First-principles data

bare NiSi(010), in the setting Pnma, whose b is the shortest axis, C atom (bonded to N and 3 C) of intact adsorbed tBuNH2, coverage 0.89 per nm² by r2SCAN on r2SCAN+rVV10 geometries (remark: the thin slab distorts; the surface is metastable, as it has a lower form) → Q_Bader of C (ground state) 0.31 e